{"compound": "ZnF2(ads) → ZnF(ads) + F(ads) on the W(110) surface", "method": "rev-vdW-DF2", "remark": "this method puts whole depositions too far uphill; an adsorbate has partly split", "reaction energy E_rxn, non-interacting separate adsorbates [eV]": -0.27}
{"compound": "gaseous ZrI", "system": "name: zirconium monoiodide", "method": "PBE0-D3(BJ)//ωB97X-D3(BJ)", "remark": "not checked against measurements; a ground state's spin is unsure", "adiabatic ionisation energy [eV]": 6.51, "EA (adiabatic) [eV]": 1.05}
{"compound": "OH-terminated α-cristobalite SiO2(101) bearing 4.9 single Si–OH groups per square nanometer", "system": "O atom (in C10H12HfLaO3; bonded to H, Hf and La) of the adsorbed product of the step Hf-O-H* + LaCp3 → Hf-O-La(C5H5)2* + CpH (earlier: HfCl4 binds at O-H and loses Cl as HCl, then H2O replaces the grafted group's Cl with OH, releasing HCl (three times)), coverage = 0.61/nm2", "method": "HSE06 ΔSCF on r2SCAN+rVV10 geometries", "remark": "its lab check passed, but had no case like this; the product may have lower forms", "binding energy E_b of the oxygen 1s level with respect to the vacuum level of the surface without adsorbates (calibrated to one measured line) [eV]": 538.18, "ΔE_B(O 1s) relative to the substrate line [eV]": 0.22}
{"compound": "anatase-phase TiO2 with 1 Be substituted for Ti and 1 O atom removed in a cell of 16 formula units", "system": "lowest-energy configuration found, zero stress, space group P1, axes of the ideal anatase cell with a ≤ b", "method": "LDA", "remark": "not checked against measurements; the cell is polar, so this may be a frozen ferroelectric's response; includes local shifts around the defects", "ionic polarisation (point-charge model, formal valences) [μC cm⁻²]": 6.0}